First-principles data

Within GAM, VTiSi4 in C2/m, monoclinic (remark: doubtful: it includes the strain energy of another functional's geometry) is found to have a formation energy per atom of -0.9 eV/atom.